| Crystal | Symmetry | Functional | Remark | E_f [eV/atom] |
|---|---|---|---|---|
| YPS | Pnma | PBEsol | - | -1.68 |
| HfV3O6 | R-3 | HSE06 | doubtful: it includes the strain energy of another functional's geometry | -2.79 |
| As2SeTe2 | R-3m | r²SCAN+rVV10 | - | -0.05 |
| MgHF | P4/nmm | PBEsol | - | -1.77 |